DFT results

wurtzite AlN, complex formed by C on the N site and a N vacancy, charge +1, spin 1/2, about Cs symmetry, nucleus: Al with 3 N at 1.84 to 1.90 Å, 3.42 Å from the atom with the most spin by DD-PBE0 on HSE06 geometries => quadrupole coupling eQVzz/h of ²⁷Al 21.5 MHz, net spin on the atom (in its Voronoi cell) 0.142 electrons
gas-phase reaction BiH2(NiPr2) → BiH3 + iPrN=CMe2 by ωB97M-V//PBE0-D3(BJ) (remark: not checked against measurements) => activation enthalpy at 298 K (one step) 233.4 kJ/mol, Gibbs energy of activation at 298 K and 1 bar (one step) 234 kJ/mol, Gibbs energy of activation at 500 K and 1 bar (one step) 233 kJ/mol, Gibbs energy of activation at 700 K and 1 bar (one step) 233 kJ/mol